Calculated properties

* H interstitial in amorphous In-Hf-O (In:Hf = 5:1), mean over sites: HSE06 (relaxed in HSE06) (remark: a learned potential made the glass; probably too shallow; leaves out levels buried in the valence band, so may be too shallow) filled Kohn-Sham level of H relative to the conduction band minimum (charge -1) -2.08 eV
* interstitial H in amorphous In-Si-Zn-O with an In:Si:Zn atomic ratio of 3:1:2, mean over sites: HSE06 (relaxed in HSE06) (remark: a learned potential made the glass; probably too shallow; leaves out levels buried in the valence band, so may be too shallow) filled Kohn-Sham level of H relative to the conduction band minimum (charge -1) -2.13 eV